Computed values

We ran ωB97X-D3(BJ) on gaseous Co(EtCp)(OH) (name: (ethylcyclopentadienyl)(hydroxo)cobalt) and found that its Co Hirshfeld charge is 0.36 e, its stockholder (Hirshfeld) charge on the ethylcyclopentadienyl ligand is -0.07 e, its hydroxo ligand Hirshfeld charge q(OH) is -0.29 e, its Hirshfeld ρs(Co) is 2.57, its Hirshfeld α−β spin population on the EtCp ligand is 0.26 and its Hirshfeld spin density on the hydroxide ligand is 0.17.